DFT results

Task: estimate the r2SCAN+rVV10 result for the etch step *RuO3 + *Cl → RuO3Cl(g) (the Ru is an adatom, and takes Cl from the terrace) on Ru(10-10) with 1.1 Cl/nm² on the terrace (surface unit cell of 0.92 nm²) (remark: not checked against measurements; r2SCAN+rVV10's magnetism here may be an artefact; the open-shell product is less sure; the saddle may be that of another motion).
Answer: overall barrier including desorption (largest rise from any state to a later one) 8.29 eV

Q: What does r2SCAN+rVV10 give for the reaction O-TaCl4* + H2O → O-TaCl3(OH)* + HCl (co-reactant's ligand exchange; following O-H* + TaCl5 → O-TaCl4* + HCl; the grafted Ta is bonded to two O of the surface) on hydroxylated HfO2(001) of the monoclinic phase, with 7.6 bridging OH groups per nm² (1.06 nm² surface cell) (remark: this method missed its lab check on barriers; a higher saddle may lie on the way; other bonds change too; the barrier may be largely the molecule's release from another site; the path ends above the lowest product, and the step's own rise may be far lower)?
A: The overall energy barrier including desorption (largest rise from any state to a subsequent one) is 1.48 eV.

Task: estimate the rev-vdW-DF2//r2SCAN+rVV10 result for the reaction O-AlEt2* + H2 → O-AlHEt* + C2H6 (co-reactant's ligand exchange; following O-H* + AlEt3 → O-AlEt2* + C2H6; the grafted Al is bonded to one O and one OH of the surface) on α-cristobalite SiO2(101) with 4.9 single silanols per nm² (1.63 nm² cell) (remark: r2SCAN+rVV10 missed its lab check on barriers; includes a rearrangement after desorption).
Answer: overall energy barrier including desorption (largest rise from any state to a subsequent one) 1.58 eV

Task: estimate the RPBE on rescaled rev-vdW-DF2 geometries result for outward diffusion of P at the Si-terminated hexagonal MoSi2(10-11) surface (1.4 P atoms/nm², from its most stable site up to 2.15 Å deep to that on the surface) (remark: not checked against measurements; a host atom moved far off its site; metastable, as a structure with a displaced host atom lies over 1 eV lower; the saddle leads to a state with a displaced host atom).
Answer: zero-point-exclusive overall barrier height 0.69 eV

Task: estimate the rev-vdW-DF2//r2SCAN+rVV10 result for the reaction O-H* + Ti(OiPr)4 → O-Ti(OiPr)3* + iPrOH (first ligand exchange) on hydroxylated anatase TiO2(001) (4.7 terminal OH nm⁻²) (surface cell area 1.28 nm²) (remark: r2SCAN+rVV10 missed its lab check on barriers; a barrierless path may exist; a lower path may exist; the path ends above the lowest product, and the step's own rise may be far lower).
Answer: overall energy barrier including desorption (largest rise from any state to a later one) 0.91 eV

Q: What does BEEF-vdW on rescaled rev-vdW-DF2 geometries give for diffusion of subsurface O toward the Si/Ti-terminated TiSi(210) surface (axes b < c < a, the most weakly bound atom of an adsorbed layer of 10.3 O atoms/nm² (10 per cell), with the others left on the surface, from its most stable site up to 2.15 Å deep to that on the surface) (remark: not checked against measurements)?
A: The zero-point-exclusive overall barrier height is 0.93 eV.